Compound & Space group & Functional & Formation energy [eV per atom] \\
\hline
PdNi$_{2}$Ca & R-3m, No. 166 & r²SCAN & -0.3 \\